Q: What does r²SCAN+rVV10 give for the 193Ir nuclear gamma resonance (NGR) spectrum of platinum iridium selenide Pt<sub>2</sub>IrSe<sub>6</sub> (#12)?
A: The quadrupole splitting (Ir) is 2.14 mm/s, the field gradient Vzz (Ir) is 13.6 ×10²¹ V/m² and the field gradient's asymmetry (Ir) is 0.39.